DFT results

Task: estimate the rev-vdW-DF2 result for a (010)-oriented intermetallic Sr$_{2}$PdAuIn$_{4}$ surface [Amm2] (d$_{slab}$ = 11.4 Å).
Answer: work function φ 3.77 eV

Task: estimate the r2SCAN+D3(BJ) result for S substituting for Se (site 2 of 2) in NbSe2 [P63/mmc] (1 in 32) (remark: doubtful: the cells may differ in a second way, such as a distortion that only some of them made, so their differences needn't come from the stated change).
Answer: ΔE$_{sub}$ -0.63 eV

Q: What does r²SCAN give for a (001)-oriented intermetallic Sc$_{6}$MnGa$_{5}$ surface [Immm] (d$_{slab}$ = 13.9 Å)?
A: The surface energy σ is 1.31 J/m².

Q: What does r2SCAN+D3(BJ) give for Hf2 S3 Se3 Zr1 [R3]?
A: The theoretical band gap E$_{g}$ is 0.98 eV.

Task: estimate the TASK result for a neutral V-on-Ti antisite (site 2 of 2) in Ti3V2C5 [C2/m] (30-atom cell).
Answer: density of states N(E) averaged over approximately E$_{F}$ ± 0.4 eV 0.356 states/eV per atom

Task: estimate the r²SCAN result for a (001) film of Au6Ag5In (about 12 Å thick ({110} on the underlying tetragonal axes)) (remark: doubtful).
Answer: density of states N(E) averaged over approximately E$_{F}$ ± 0.2 eV 0.344 states/eV per atom

Task: estimate the r²SCAN result for a neutral La-on-Ag antisite in LaAg3Zn2 [P6/mmm] (36-atom cell).
Answer: average outward breathing displacement of the defect's nearest neighbours 0.161 Å and maximum displacement of a host atom from its unrelaxed position 0.469 Å

Task: estimate the r²SCAN result for a neutral Al vacancy in Fe2Pt3Al [Cmmm] (36-atom cell).
Answer: max. atomic spin moment m$_{s}$ 3.273 Bohr magnetons

Task: estimate the HSE06+D3(BJ) result for a 2D form of S2 Se6 Sn3 Ta1 [P2/m] (layer count 1) (remark: doubtful: it includes the strain energy of another functional's geometry).
Answer: formation energy from the elements -0.42 eV per atom

Q: What does N12 give for the (100) surface of Y$_{2}$RhSi$_{2}$ (yttrium rhodium silicide) [P4/mbm] (d$_{slab}$ = 13.0 Å)?
A: The density of states N(E) averaged over approximately E$_{F}$ ± 0.2 eV is 0.684 states/eV per atom.

Task: estimate the r²SCAN result for a (001)-oriented intermetallic LaNiCu$_{2}$ surface [P$\bar{1}$] (d$_{slab}$ = 6.0 Å).
Answer: density of states N(E) averaged over approximately E$_{F}$ ± 0.2 eV 0.791 states/eV per atom

Task: estimate the r2SCAN+rVV10 result for $\mathrm{Zn_{Cu}}$ in Cd1 Cu2 Ge1 S2 Se2 [C2] (1 out of 8) (remark: doubtful).
Answer: theoretical largest energy gap near the Fermi level 0.329 eV

Task: estimate the r²SCAN result for the (101) surface of LaNi$_{4}$Si$_{2}$ (lanthanum nickel silicide) [I4/mcm] (d$_{slab}$ = 12.8 Å).
Answer: density of states N(E) averaged over approximately E$_{F}$ ± 0.2 eV 0.633 states/eV per atom

Q: What does PBEsol give for $\mathrm{Ir_{Ag}}$ in chalcopyrite AgInSe$_{2}$ [I$\bar{4}$2d] (1 out of 8) (remark: doubtful: it includes the strain energy of another functional's geometry)?
A: The ΔE$_{sub}$ is 2.50 eV.

Q: What does r²SCAN give for Ba7 O1 Sb4 [C2/m]?
A: The formation energy from the elements is -1.50 eV per atom.

Task: estimate the PBEsol result for a (100)-oriented intermetallic LaAu$_{2}$ZnGa surface [I$\bar{4}$m2] (d$_{slab}$ = 6.5 Å).
Answer: density of states N(E) averaged over approximately E$_{F}$ ± 0.2 eV 0.673 states/eV per atom